First-principles data

CrMnAs (space group P4/nmm), Ti incorporated on the Mn sublattice (TiMn), 1 in 8; PBEsol (remark: doubtful); DOS near E<sub>F</sub> (about ±0.4 eV): 0.873 states/eV per atom; spin polarization ratio near the Fermi energy: -3.49 %; net spin magnetisation per cell: 0.710 μB; maximum local spin moment: 2.813 μB
Lu2SiO5 (space group P21/c), Nb substituting for Lu (site 2 of 2), 1 in 8; HSE06; a-axis lattice constant: 9.061 Å; unit-cell edge length b: 6.596 Å; c-axis length: 6.630 Å; average of the 7 shortest interatomic distances from the doping site: 2.228 Å; atomic volume change ΔΩ/Ω<sub>0</sub>: -0.756 %
Be<sub>3</sub>N<sub>2</sub> (space group P6<sub>3</sub>/mmc), (10-10) face, 4.9 Å film; LDA; ionisation energy: 5.02 eV
La<sub>4</sub>RuZn<sub>2</sub> (space group C2/m), Co incorporated on the Ru sublattice (CoRu), 1 in 4; PET-OMat-S (machine-learned potential); energy of substitution: 0.65 eV
ordered In<sub>0.375</sub>Al<sub>0.625</sub>P<sub>0.125</sub>As<sub>0.875</sub> (space group Cm), neutral native P interstitial (P<sub>i</sub>), 48-atom cell, from the pure elements; r²SCAN; formation enthalpy: 2.69 eV
Si2CN4 (space group Pc), Nb substituting for Si, 1 in 8; PBEsol (remark: doubtful: it relaxed to a cell whose proportions differ from the given one's by over 8%); net spin magnetisation per cell: 1 μB; maximum local spin moment: 0.440 μB
Co<sub>5</sub>Ni (space group Pm); PBEsol (remark: doubtful: it relaxed to a cell whose proportions differ from the given one's by over 8%); volume per atom: 10.3 Å^3/atom
Ba<sub>2</sub>CrNbO<sub>6</sub> (space group Fm-3m); r²SCAN (remark: not the ground state); Hill-averaged Poisson ratio: 0.239; polycrystalline P-wave velocity: 6.985 km s⁻¹; transverse sound velocity v<sub>t</sub> of the polycrystalline aggregate: 4.093 km s⁻¹; Θ<sub>D</sub> (elastic): 573.5 K